Computed values

Q: What does rev-vdW-DF2 give for the decomposition of adsorbed Al(acac)I2 to adsorbed AlI2 and an adsorbed acetylacetonate ligand on the Al/Sc-terminated (111) surface of Al3Sc (acac: acetylacetonate) (remark: this method puts whole depositions too far uphill)?
A: The ΔE_rxn (species adsorbed separately) is 0.44 eV.

Q: What does rev-vdW-DF2//r²SCAN+rVV10 give for the reaction SiH2I2 → SiH2I* + I* at a full inhibitor layer of (dimethylamino)trimethylsilane (bound by SiMe3(NMe2) → SiC5H14N* + ½ H2; 2.0 per nm²), less one molecule per cell, on bare W(110) surface (in-plane cell area 1.48 nm²) (remark: not checked against measurements; other bonds change too)?
A: The reaction energy to the adsorbed products, relative to the separated reactants is -5.29 eV.

Q: What does optB88-vdW//rev-vdW-DF2 give for the elementary step BHOC(CH3)(CHC(CH3)(O))(ads) → acac(ads) + BH(ads) on the Ru(10-15) surface (acac: acetylacetonate) (remark: not checked against measurements)?
A: The ΔE_rxn (species adsorbed separately) is -0.10 eV.

Q: What does RPBE//rev-vdW-DF2 give for splitting of chemisorbed MoO2Cl into adsorbed MoO2 and a chlorine adatom on Si-terminated MoSi2(112) with the tetragonal structure (remark: this method puts whole depositions too far uphill; the surface itself rearranges)?
A: The ΔE_rxn (species adsorbed separately) is -0.44 eV.

Task: estimate the r²SCAN+rVV10 result for the reaction HfCl4 → HfCl3* + Cl* at a full inhibitor layer of aniline (bound by aniline → C6H6N* + H*; 1.4 per nm²) on dried amorphous SiO2, with strained, exposed Si and 1.4 free OH per nm² (1.45 nm² cell) (remark: not checked against measurements; one patch of a glass that a learned potential made; the slab has a lower form).
Answer: reaction energy to the adsorbed products, relative to the separated reactants -0.55 eV

Task: estimate the optB88-vdW//rev-vdW-DF2 result for the reaction Ti(CH3)* → Ti(CH2)* + H* on N/Ti-terminated TiN(100) (remark: this method puts whole depositions too far uphill).
Answer: ΔE_rxn (species adsorbed separately) 0.76 eV

Q: What does optB88-vdW//r²SCAN+rVV10 give for the reaction MoO2Cl2 → MoO2Cl* + Cl* at a full inhibitor layer of methanethiol (bound by MeSH → CH3S* + ½ H2; 7.8 per nm²) on bare Mo(110) surface (in-plane cell area 1.54 nm²) (remark: not checked against measurements; a product has no bond to the surface, and might desorb; includes a rearrangement of the surface; the inhibitors move aside, over an unknown barrier)?
A: The reaction energy to the adsorbed products, relative to the separated reactants is -0.95 eV.

Task: estimate the RPBE//rev-vdW-DF2 result for C2H4* → 2 CH2* on Cu(111) (remark: not checked against measurements).
Answer: ΔE_rxn (species adsorbed separately) 1.90 eV

Q: What does rev-vdW-DF2//r²SCAN+rVV10 give for the reaction O-H* + HfCp2Cl2 → O-Hf(C5H5)Cl2* + CpH (HfCp2Cl2 = dichlorobis(cyclopentadienyl)hafnium) on amorphous HfO2 with 6.7 OH per nm² (1.19 nm² cell) (remark: not checked against measurements; one patch of a glass that a learned potential made)?
A: The reaction energy to the adsorbed products, relative to the separated reactants is -1.53 eV, the reaction energy from the separated reactants to the separated products is -1.20 eV and the product desorption energy is 0.34 eV.

Task: estimate the rev-vdW-DF2 result for the reaction Ir(cyclo[CCH2CH2CHCHCH2CH2CH])(Cp)* → Ir(Cp)* + cyclo[CCH2CH2CHCHCH2CH2CH]* on Ir(211) (remark: this method puts whole depositions too far uphill).
Answer: ΔE_rxn (species adsorbed separately) -0.75 eV

Task: estimate the RPBE//rev-vdW-DF2 result for the reaction Al(CH3)3* → Al(CH3)2* + CH3* on Al-terminated θ-CuAl2(001) (remark: this method puts whole depositions too far uphill).
Answer: ΔE_rxn (species adsorbed separately) -0.09 eV

Q: What does optB88-vdW//rev-vdW-DF2 give for the dissociation of Al(CH3CH(CH2)CH3)Cl* into Al(CH3CH(CH2)CH3)* and Cl* on Al/Ir-terminated IrAl(110) (remark: this method puts whole depositions too far uphill)?
A: The ΔE_rxn (species adsorbed separately) is 0.21 eV.

Task: estimate the RPBE//rev-vdW-DF2 result for the reaction CH3* → CH2* + H* on Al/Ni-terminated NiAl(110) precovered with 5.3 CH3 per nm² (slab cell with a surface area of 0.94 nm²) (remark: not checked against measurements).
Answer: ΔE_rxn (species adsorbed separately) 0.34 eV

Task: estimate the r²SCAN+rVV10 result for the reaction C2F3O2* + H2O → CF3COOH + OH* at a full inhibitor layer of CF3COOH (bound by CF3COOH + NH2* → C2O2F3* + NH3; 3.4 per nm²) on a-Si3N4 with 4.3 NH2/nm² and 4.3 NH/nm² (in-plane cell area 1.16 nm²) (remark: this method missed its lab check on layers' densities and losses; its edge-sharing tetrahedra may be unusually reactive; one patch of a glass that a learned potential made; the slab has a lower form).
Answer: reaction energy to the adsorbed products, relative to the separated reactants -0.81 eV, reaction energy from the separated reactants to the separated products 0.01 eV and product desorption energy 0.82 eV

Task: estimate the RPBE//r²SCAN+rVV10 result for the reaction PH2* → PH* + H* (decomposition of an adsorbed fragment; the group's H moves to a surface Si atom that is two bonds from its site, and its P atom bonds to a surface Si atom that is two bonds from its site) at the two atoms of one dimer (Si-PH2 and Si-H) on otherwise clean Si(001)-2×1 with its in-plane lattice constant strained by +3.0% (in-plane supercell area 2.51 nm²) (remark: not checked against measurements; a bare dimer is flat rather than buckled in some state; a structure isn't fully relaxed; its electronic state is in doubt; on this stretched face a flat dimer may be lower).
Answer: reaction energy -0.06 eV

Q: What does rev-vdW-DF2 give for the elementary step AlH3F* + * → AlH3* + F* on Al3Ta(110) with Al termination (remark: this method puts whole depositions too far uphill)?
A: The ΔE_rxn (species adsorbed separately) is 0.02 eV.

Task: estimate the rev-vdW-DF2 on r²SCAN+rVV10 geometries result for the reaction P-O + H2 → P-H + H-O of one molecule with one P-O bond in Si28B6P4O75 model of BPSG with three B and two P for every 14 Si (minimum from a search over such bonds) (remark: the same calculation in r2SCAN+rVV10 missed its lab check on reaction energies; the glass is a bond-switching model).
Answer: ΔE_rxn (vs. free molecule + empty glass, negative = favourable) -0.14 eV

Task: estimate the rev-vdW-DF2 result for the reaction MoH2Cp2* → MoHCp2* + H* on Si-terminated Mo3Si(110) (remark: this method puts whole depositions too far uphill).
Answer: ΔE_rxn (species adsorbed separately) -0.10 eV

Task: estimate the RPBE//rev-vdW-DF2 result for breakdown of CHCCCHCHC already adsorbed on rhodium (211) into CCHCHC* and CHC* (remark: not checked against measurements).
Answer: ΔE_rxn (species adsorbed separately) -0.48 eV

Q: What does r²SCAN+rVV10 give for the reaction O-H* + HfCp(NMe2)3 → O-Hf(NMe2)3* + CpH (HfCp(NMe2)3 = (cyclopentadienyl)tris(dimethylamido)hafnium) on amorphous Si2N2O with 1.7 NH2, 3.4 OH and 3.4 NH per nm² (1.18 nm² cell) (remark: not checked against measurements; its edge-sharing tetrahedra may be unusually reactive; one patch of a glass that a learned potential made; the slab has a lower form)?
A: The reaction energy from the separated reactants to the separated products is -0.66 eV.

Task: estimate the ωB97M-V//r²SCAN+rVV10 result for the reaction O-H* + O-Zr(NEtMe)3* → (O)2Zr(NEtMe)2* + HNEtMe (later ligand exchange; following O-H* + Zr(NEtMe)4 → O-Zr(NEtMe)3* + HNEtMe; the grafted Zr is bonded to two O of the surface) on hydroxylated monoclinic ZrO2(-111) surface with a bridging OH density of 4.5 nm⁻² (in-plane supercell area 1.33 nm²) (remark: not checked against measurements; other bonds change too).
Answer: E_rxn to fully separated products 1.66 eV and E_des of the gaseous product 0.92 eV

Task: estimate the rev-vdW-DF2 result for the surface reaction AlH2Br* → AlHBr* + H* on the Al-terminated γ-TiAl(110) surface (remark: this method puts whole depositions too far uphill; a bond is so stretched that an adsorbate may be little more than its pieces).
Answer: ΔE_rxn (species adsorbed separately) -0.27 eV

Q: What does ωB97M-V//r²SCAN+rVV10 give for the reaction O-H* + HfCp2Cl2 → O-Hf(C5H5)Cl2* + CpH (HfCp2Cl2 = dichlorobis(cyclopentadienyl)hafnium) on amorphous Ta2O5 with 4.7 OH per 100 Å² of surface (in-plane cell area 1.27 nm²) (remark: not checked against measurements; one patch of a glass that a learned potential made; the slab has a lower form)?
A: The reaction energy to the adsorbed products, relative to the separated reactants is -1.40 eV, the reaction energy from the separated reactants to the separated products is -0.76 eV and the product desorption energy is 0.64 eV.

Q: What does rev-vdW-DF2 give for the reaction HCl* → Cl* + H* on Si-terminated TiSi(210) (axes b < c < a) (remark: not checked against measurements)?
A: The ΔE_rxn (species adsorbed separately) is -1.24 eV.